Ti2CoNiSi2 in Pmn21
functional: PET-OMat-S (machine-learned potential)
shear modulus (VRH average): 91.81 GPa
isotropic Young's modulus in the Voigt–Reuss–Hill (VRH) scheme: 233.3 GPa

NaAu2CdGe2 in Imm2
functional: PET-OMat-S (machine-learned potential)
shear modulus (VRH average): 14.29 GPa
isotropic Young's modulus in the Voigt–Reuss–Hill (VRH) scheme: 38.85 GPa

GaAl5PSb4As in Pm
functional: PET-OMat-S (machine-learned potential)
shear modulus (VRH average): 31.66 GPa
isotropic Young's modulus in the Voigt–Reuss–Hill (VRH) scheme: 79.66 GPa
Γ-point frequency of the computational cell's topmost phonon branch: 374.6 cm⁻¹
alloy formation enthalpy from the Pm parent compounds GaAl5PAs5 and GaAl5PSb5: 7.569 meV atom⁻¹

In3Ga2As5 in Cm
functional: PET-OMAD-S (machine-learned potential)
shear modulus (VRH average): 28.08 GPa
isotropic Young's modulus in the Voigt–Reuss–Hill (VRH) scheme: 72.27 GPa

MoSiO4 in Cmmm
functional: PBEsol
shear modulus (VRH average): 162.9 GPa
isotropic Young's modulus in the Voigt–Reuss–Hill (VRH) scheme: 412.7 GPa
isotropic Poisson ratio (VRH): 0.266

Cd6Te4SSe in Cm
functional: Stillinger-Weber (force field)
shear modulus (VRH average): 23.35 GPa
isotropic Young's modulus in the Voigt–Reuss–Hill (VRH) scheme: 60.01 GPa
Γ-point frequency of the computational cell's topmost phonon branch: 344.2 cm⁻¹
alloy formation enthalpy from the Cm parent compounds Cd6S5Se and Cd6Te5Se: 12.89 meV atom⁻¹

ordered InAs0.2Sb0.8 in I-4m2
functional: PET-MAD-S 1.6 (machine-learned potential)
shear modulus (VRH average): 22.21 GPa
isotropic Young's modulus in the Voigt–Reuss–Hill (VRH) scheme: 57.36 GPa
C11: 80.83 GPa
C12: 20.52 GPa
C13: 36.35 GPa
C33: 64.49 GPa

HfMoN2 in P-6
functional: MACE-MPA-0 (machine-learned potential)
shear modulus (VRH average): 60.09 GPa
isotropic Young's modulus in the Voigt–Reuss–Hill (VRH) scheme: 166.9 GPa
C11: 317.7 GPa
C12: 252.3 GPa
C13: 174.2 GPa
C33: 405.0 GPa